According to r2SCAN+rVV10, orthorhombic Au1 Ba1 Bi1 Te3 (Cmcm) has a calculated lowest direct bandgap of 0.99 eV.